Crystal & System & Functional & Remark & ⟨d⟩ of the stretching bonds [angstrom] \\
\hline
Q³ α-cristobalite SiO2(101) surface (4.9 SiOH nm⁻²) & band of the O-H stretch of OH bonded to Hf (the highest in wavenumber of 3 such; one mode per cell) at the reacting site after the step O-HfCl(OH)2* + H2O → O-Hf(OH)3* + HCl (earlier: HfCl4 binds at O-H and loses Cl as HCl, then H2O replaces the grafted group's Cl with OH, releasing HCl (twice)), 1.6 nm² cell & DFT (PBEsol) & the product may have lower forms & 0.964 \\